Computed values

formula, space group, case, method, result
Sc8Si7O24(PO4), Cm, -, GGA-PBEsol, volumetric mass density 3.39 g/cm³; formation energy with respect to competing phases 47 meV/atom; DOS(E_F) 0.18 per eV per atom
Ti8Pd24C, I4/mmm, no spin, r²SCAN, volumetric mass density 10.18 g/cm³; cohesive energy 4.92 eV/atom; DOS(E_F) 0.273 per eV per atom